Simulation summary

lithium thiogallate [P3m1]
functional: SevenNet-l3i5 (machine-learned potential)
shear modulus (Hill average): 5.72 GPa
Young's modulus (Hill average): 15.68 GPa
elastic constant C11: 41.30 GPa
elastic constant C12: 31.22 GPa
elastic constant C13: 9.32 GPa
elastic constant C33: 21.26 GPa

In3YN4 [Pm-3m]
functional: r²SCAN
shear modulus (Hill average): 108.5 GPa
Young's modulus (Hill average): 269.7 GPa
elastic constant C11: 292.0 GPa
elastic constant C12: 116.3 GPa
elastic constant C44: 124.9 GPa
Poisson's ratio (Hill average): 0.243

InBSb2 [R3m]
functional: MACE-MPA-0 (machine-learned potential)
shear modulus (Hill average): 14.37 GPa
Young's modulus (Hill average): 38.39 GPa
elastic constant C11: 51.40 GPa
elastic constant C12: 18.83 GPa
elastic constant C13: 56.77 GPa
elastic constant C33: 119.8 GPa

Al3TiC3 [P6_3/mmc]
functional: PET-OMAD-S (machine-learned potential)
shear modulus (Hill average): 124.4 GPa
Young's modulus (Hill average): 301.5 GPa
elastic constant C11: 347.1 GPa
elastic constant C12: 130.6 GPa
elastic constant C13: 81.20 GPa
elastic constant C33: 301.7 GPa

BiLiCl6 [R-3]
functional: PBEsol
shear modulus (Hill average): 7.91 GPa
Young's modulus (Hill average): 20.18 GPa
elastic constant C11: 22.04 GPa
elastic constant C12: 6.38 GPa
elastic constant C13: 12.62 GPa

MnCoB2 [Amm2]
functional: SevenNet-l3i5 (machine-learned potential)
shear modulus (Hill average): 109.7 GPa
Young's modulus (Hill average): 293.7 GPa
Poisson's ratio (Hill average): 0.339
longitudinal speed of sound in a polycrystal: 7.940 km/s
transverse speed of sound in a polycrystal: 3.918 km/s
elastic Debye temperature: 658.3 K

Cu5Pt [C2/m]
functional: MACE-MPA-0 (machine-learned potential)
shear modulus (Hill average): 51.01 GPa
Young's modulus (Hill average): 137.4 GPa

In2GaPAs2 [Imm2]
functional: PBE
shear modulus (Hill average): 30.43 GPa
Young's modulus (Hill average): 77.14 GPa
Poisson's ratio (Hill average): 0.267
Vickers hardness (empirical estimate): 4.595 GPa
longitudinal speed of sound in a polycrystal: 4.375 km/s
transverse speed of sound in a polycrystal: 2.465 km/s

Sc3BTl [Pm-3m]
functional: PBE
remark: doubtful: differences from other cells or methods may come from unequal k-meshes, smearings or other settings
shear modulus (Hill average): 54.21 GPa
Young's modulus (Hill average): 131.6 GPa
elastic constant C11: 159.1 GPa
elastic constant C12: 35.34 GPa
elastic constant C44: 49.62 GPa
Poisson's ratio (Hill average): 0.214

NiV3Zr2 [R-3m]
functional: MACE-MPA-0 (machine-learned potential)
shear modulus (Hill average): 35.46 GPa
Young's modulus (Hill average): 97.19 GPa
elastic constant C11: 171.0 GPa
elastic constant C12: 119.0 GPa
elastic constant C13: 86.86 GPa
elastic constant C33: 196.6 GPa

Ir2CoRuSi8 [P4mm]
functional: MACE-MPA-0 (machine-learned potential)
shear modulus (Hill average): 21.53 GPa
Young's modulus (Hill average): 61.91 GPa
elastic constant C11: 197.8 GPa
elastic constant C12: 127.8 GPa
elastic constant C13: 171.4 GPa
elastic constant C33: 210.0 GPa

Sn2Mg3O5 [I4/mmm]
functional: SevenNet-l3i5 (machine-learned potential)
remark: doubtful: it relaxed to a cell whose proportions differ from the given one's by over 8%
shear modulus (Hill average): 16.09 GPa
Young's modulus (Hill average): 41.48 GPa
elastic constant C11: 171.0 GPa
elastic constant C12: 4.32 GPa
elastic constant C13: 8.93 GPa
elastic constant C33: 22.17 GPa